Simulation summary

Crystal, Space group, Functional, Shear elastic modulus [GPa], Elastic modulus (E) [GPa]
Tl2SnAs2O6, #166, r2SCAN+rVV10, 26, 68
anti-K2NiF4-type Ca4Sb2O, -, r2SCAN+rVV10, 38, 93
LaScSi, #139, DFT (PBEsol), 24, 64
Hg5Tl7, #12, r2SCAN+rVV10, 3, 9
Cu2CdSiTe2Se2, #42, r2SCAN+rVV10, 24, 64
Pt2Ge3, Pnma, DFT (r2SCAN), 64, 165
Ca12Fe8Zr8SnSi3O48, #82, r2SCAN+U, 62, 159
Y16MnW7O48, #1, DFT (r2SCAN), 65, 169
ordered MgSe0.8S0.2, #166, r2SCAN+rVV10, 50, 121
SrCu5P3, #63, DFT (r2SCAN), 46, 120
V2Mn4Al3, I4/mmm, DFT (r2SCAN), 58, 147
TiTa8W2, #12, DFT (r2SCAN), 73, 197
HfCo3B2, #191, DFT (r2SCAN), 176, 434
Tl2HgSiSe4, #121, r2SCAN+rVV10, 13, 35
Ca2Zn7, #166, DFT (r2SCAN), 43, 106
ScNb2Al4, #139, DFT (r2SCAN), 84, 205
Sb2TeSe2, #160, r2SCAN+D4, 19, 48
nickeline (nickel monoarsenide), -, r2SCAN+rVV10, 59, 157
HfTaV4, #216, DFT (r2SCAN), 16, 48
ThIrH3, P21/m, DFT (r2SCAN), 47, 125
CuPd16Se31, #1, DFT (r2SCAN), 26, 67
Bi2SbSe3, P-3m1, r2SCAN+D4, 19, 47
LaAu2In4, #62, DFT (r2SCAN), 31, 83
NaLaCuTe4, P4/nmm, r2SCAN+rVV10, 15, 39
Mn2ScO4, #74, DFT (r2SCAN), 53, 142
Li2HfF6, P-31m, DFT (r2SCAN), 43, 106
Y2PS, #166, r2SCAN+rVV10, 64, 157
Ti3RuPd4, #123, DFT (r2SCAN), 62, 169
Sc2NH, #156, DFT (r2SCAN), 84, 206
ScTa2C3, Immm, DFT (r2SCAN), 217, 519
Ba5Sb4, #64, r2SCAN+rVV10, 16, 40
In2Ta2NbS6, #155, r2SCAN+rVV10, 31, 74